When the gas-phase dissociation IrCp(vtms) → IrCp + SiMe3(vinyl) (vtms: vinyltrimethylsilane) is calculated with B2GP-PLYP-D3(BJ)//ωB97X-D3(BJ) (remark: not checked against measurements), the D_0 is 3.75 eV. When an O atom (bonded to 1 In and 2 Ga; 3.25 Å from the defect) at an O vacancy (charge 0; the missing O was bonded to 3 Ga; nearest metals Ga at 1.5 Å, Ga at 1.8 Å, Ga at 2.4 Å, Ga at 2.9 Å and In at 3.6 Å) in In-Ga-O in the amorphous phase (In:Ga at. ratio 1:5) is calculated with r2SCAN meta-GGA (remark: not checked against measurements; a learned potential made the glass; with the core hole its sign may differ), the initial-state O 1s core-level binding energy shift relative to the O average in the defect-free film is -0.19 eV and the initial-state O 1s core-level shift (CLS) from the same atom's binding energy in the pristine structure is -0.33 eV. When a Ca_Zr center in zirconium (Zr) (space group P63/mmc) is calculated with r2SCAN meta-GGA (remark: not checked against measurements), the solution energy of Ca relative to bulk Ca is 1.07 eV. We ran rev-vdW-DF2 on Rh(Me-amd)(CO)2 adsorbed on Rh(111) precovered with 23.5 B per nm² (1.57 nm² cell, Me-amd: N,N'-dimethylacetamidinate) (remark: the surface itself rearranges; an adsorbed state may be short-lived; the layer has a lower arrangement that the search missed; the search may have missed a lower arrangement of the layer) and found that its maximum Rh–N bond distance in the adsorbate is 2.35 Å. When the band of the scissor of NH2 bonded to Hf and Si (mixed with the scissor of NH2 bonded to Hf; 3 modes per cell) at the reacting site before the step N-HfCl(NH2)2* + NH3 → N-Hf(NH2)3* + HCl (earlier: HfCl4 binds at N-H and loses Cl as HCl, then NH3 replaces the grafted group's Cl with NH2, releasing HCl (twice)) on (0001) surface of β-Si3N4 bearing 6.0 NH2 and 6.0 NH per square nanometer (lateral cell size 1.5 nm²) is calculated with r2SCAN+rVV10 (remark: not checked against measurements), the out-of-plane IR intensity per cell is 20 km/mol. We ran TASK on a Ge vacancy near the interface of HfO2 on Ge(001) (0.5 Å into the Ge from interface 1, the upper (001) face of Ge against HfO2, at a site bonded to 2 Ge + 2 O) (remark: one site in one model; one charge is only metastable; includes a wider rearrangement of the stack; not converged with the cell's size; the same calculation in HSE06 missed its lab check) and found that its -1/-2 trap level above the germanium valence band edge is 1.67 eV, its -1/-4 trap level above the germanium valence band edge is 1.17 eV, its -2/-3 trap level above the germanium valence band edge is 0.81 eV and its -3/-4 trap level above the germanium valence band edge is 1.02 eV. We ran r2SCAN+rVV10//rev-vdW-DF2 on Si3H8(ads) → SiH3SiHSiH3(ads) + H(ads) on Si-terminated RhSi(011), MnP structure with axes b < a < c, at an F precoverage of 10.1 nm⁻² (simulation cell of 1.58 nm² in the surface plane) (remark: the same calculation in rev-vdW-DF2 missed its lab check on clean surfaces' barriers; the surface itself rearranges; the layer rearranges into a lower form than its reference; the layer has a lower arrangement that the search missed; counts from the reactant's rearranged layer; the top may be too high, as its layer is in a higher form than the reactant's; may include a further rebuilding of the surface; DFT didn't follow the whole path) and found that its Ea from the adsorbed reactant is 0.15 eV. When the reaction 1/2 Pt(s) + PtF6(g) → 3/2 PtF4(s) is calculated with r2SCAN+rVV10//rev-vdW-DF2 (remark: this method missed its lab check, putting depositions too far uphill), the electronic reaction energy ΔEr is -2.85 eV, the reaction free energy at 200 °C with each gas at 1 bar is -1.74 eV, the reaction free energy at 300 °C with each gas at 1 bar is -1.52 eV and the reaction free energy at 400 °C with each gas at 1 bar is -1.31 eV.